DFT results

We ran r2SCAN meta-GGA on a Ga atom (neighbours O at 1.83, 1.85, 1.87 and 1.89 Å; nearest metal Ga at 3.07 Å; 4.64 Å from the defect) at an O vacancy (charge +1; the missing O was bonded to 3 Ga; nearest metals Ga at 1.8 Å, Ga at 1.9 Å, Ga at 2.5 Å, Zn at 3.1 Å and Ga at 3.4 Å) in amorphous Ga-Zn oxide (Ga:Zn = 5:1) (remark: a learned potential made the glass; this form is never the stable one in HSE06) and found that its atomic s spin population ρ_s in the PAW sphere is 0.003 electrons, its l = 1 projected spin population in the atom's PAW augmentation sphere is 0.004 electrons and its net spin of d character in the atom's projector augmented-wave sphere is 0.001 electrons.

We ran transition-state theory on rev-vdW-DF2//r²SCAN+rVV10 on HfCl4 adsorbed on a full inhibitor layer of 2,2,6,6-tetramethyl-3,5-heptanedione (enol) (bound by Hthd → C11H19O2* + ½ H2; 1.3 per nm²), less one molecule per cell, on pristine Cu(111) (1.48 nm² surface unit cell) (remark: not checked against measurements; with estimated vibrations) and found that its Arrhenius activation energy of molecular desorption at 250 °C is 0.98 eV, its log10 of the first-order rate constant for molecular desorption in s⁻¹ at 150 °C is 5.2, its log10 of the first-order rate constant for molecular desorption in s⁻¹ at 250 °C is 7.4 and its log10 of the first-order rate constant for molecular desorption in s⁻¹ at 350 °C is 8.9.